Calculated properties

adsorbate-free Ir (111) facet, surface Ir atom (bonded to 9 Ir, and to O of the adsorbate; 0.1 Å above the adsorbate-free surface's top heavy atom; one of 2 alike) beside intact adsorbed O2, 0.98 nm⁻² coverage by r2SCAN+rVV10 => shortest Ir–Ir bond 2.68 angstrom, longest Ir–Ir bond length 2.78 angstrom, Ir(surface)-O(adsorbate) bond distance 1.96 angstrom